Calculated properties

r2SCAN meta-GGA predicts that ScRuIrSn in F-43m has a wavelength (dip in reflectance) of 520 nm and a reflectance (dip in reflectance) of 42 %.